Simulation summary

a-InGaZnO4 obtained at a quenching rate of 3 K ps⁻¹, O atom (bonded to 1 In, 1 Ga and 1 Zn; 2.83 Å from the defect) at an O vacancy with one H 2.2 Å away (charge -1; as H on metal; the missing O was bonded to 2 Ga and 1 Zn; the metals nearest to the vacant site are Ga at 1.6 Å, Ga at 1.6 Å, Zn at 2.1 Å, Ga at 3.2 Å and Zn at 3.4 Å) / r2SCAN meta-GGA (remark: such values missed their lab check; a learned potential made the glass; metals trap two of the electrons, and in HSE06 such forms are almost never as stable as charge +1) / ¹⁷O quadrupole coupling C_Q (eQV_zz/h): -4.81 MHz / EFG asymmetry parameter η: 0.84
Ta2N (P-3m1, no. 164), fluorine atoms randomly occupying nitrogen lattice sites, concentration 36% on the nitrogen sublattice, 12.1 per 100 sites overall / DFT (PBEsol) (remark: the lattice partly rebuilt itself on relaxing; a cell changed shape, which a film might not allow) / mass per unit volume: 15.1 g/cm^3 / volume change relative to the perfect crystal with the same number of lattice sites (uncertainty at least 0.5 percentage points): 4.8 %
H/Si(100)-(2×1) at 1 ML coverage (one H on each dimerized Si), band of the C-C stretch of CH2 bonded to C and Si (mixed with the rock of CH3 bonded to C; wag of CH2 bonded to C and Si; the higher in wavenumber of 2 such; one mode per cell) at the reacting site after the step Si-H* + Si(nPr)Cl3 → Si-Si(nPr)Cl2* + HCl, A_cell = 1.2 nm² / r2SCAN+rVV10 (remark: the product may have lower forms) / average interatomic distance in the bonds that stretch: 1.532 Å / Cartesian harmonic force constant k coupling the two atoms along their bond: 16.7 eV/Å² / contribution of the assigned motion to the band: 38 %
CoAl (Pm-3m, no. 221), under [111] uniaxial compressive stress / r2SCAN meta-GGA (remark: past the first instability in r2SCAN) / lowest phonon frequency at 18% compressive strain (small-supercell wavevectors, translational modes excluded, negative if imaginary): 2.14 THz / lowest phonon frequency at 20% compressive strain (small-supercell wavevectors, translational modes excluded, negative if imaginary): -2.51 THz / lowest phonon frequency at 30% compressive strain (small-supercell wavevectors, translational modes excluded, negative if imaginary): -10.96 THz